NbRu3 (space group I4/mmm, No. 139) / DFT-r2SCAN / average QTAIM atomic volume of Nb 12.1 Å3 / average QTAIM atomic volume of Ru 15.4 Å3
Ti4Rh2In5 (space group P2/m, No. 10) / DFT-r2SCAN / average QTAIM atomic volume of Ti 11.7 Å3 / average QTAIM atomic volume of Rh 20.5 Å3 / average QTAIM atomic volume of In 23.7 Å3
Y2CoIr3P4 (space group P-4m2, No. 115) / DFT-r2SCAN / average QTAIM atomic volume of Y 14.2 Å3 / average QTAIM atomic volume of Co 12.6 Å3 / average QTAIM atomic volume of Ir 19.2 Å3 / average QTAIM atomic volume of P 14.8 Å3
FrBaSb (space group Pnma, No. 62) / r2SCAN+rVV10 / average QTAIM atomic volume of Fr 47.9 Å3 / average QTAIM atomic volume of Ba 33.2 Å3 / average QTAIM atomic volume of Sb 63.3 Å3